dissociative ionization of gaseous InBr3(CO) by electron impact to give InBr3 + CO⁺ + 2 e⁻; ωB97M-V//ωB97X-D3(BJ) (remark: not checked against measurements); Eth (thermochemical, 0 K): 14.51 eV
interstitial O in amorphous In-Zn oxide (In:Zn = 1:5), at a site where it rests at charge 0 as a peroxide ion, with O bonded to Zn at 1.96 Å, Zn at 2.01 Å, Zn at 2.17 Å, and O bonded to Zn at 2.05 Å, In at 2.20 Å; HSE06 (remark: a learned potential made the glass; not checked against measurements, and a related check on crystals missed; a single hole may be bound too weakly; one site in one model; a lower form of another sort isn't counted); effective U parameter (correlation energy): -0.90 eV
Heusler Pd2ScAl; RPBE (remark: not checked against measurements; the lattice has imaginary phonons at 295 K in one or more functionals); resistivity–mean free path product, constant-λ approximation: 9.83 ×10⁻¹⁶ Ω m²
clean Ir(111), C atom (bonded to H and C, and to 2 Ir of the surface; one of 2 alike) of intact adsorbed C2H2, coverage 0.98 per nm²; r2SCAN ΔSCF on r2SCAN+rVV10 geometries; C 1s XPS peak position on a Fermi-referenced binding-energy scale calibrated with one measured line: 283.68 eV